First-principles data

| Crystal | Symmetry | Method | Remark | Energy of mixing from NaSbSe2 and NaSbS2 in the R-3m structure [meV/atom] |
|---|---|---|---|---|
| monoclinic NaSbSeS | P2/m, no. 10 | CAM-B3LYP | doubtful: it includes the strain energy of another functional's geometry | 10.83 |